First-principles data

Crystal & Symmetry & System & Theory & Remark & Principal ²⁷Al hyperfine value (smallest in size) [MHz] & Principal ²⁷Al hyperfine value (middle in size) [MHz] & Principal ²⁷Al hyperfine value (largest in size) [MHz] \\
\hline
wurtzite AlN & P63mc & O on N's site next to Zr on Al's site, charge 0, spin 1, about Cs symmetry, nucleus: Al with 4 N at 1.84 to 1.90 Å, 3.26 Å from the atom with the most spin, mean of 2 alike & HSE06 & the ground state is unsure; the isotropic part lacks core polarization & 12.0 & 12.6 & 14.9 \\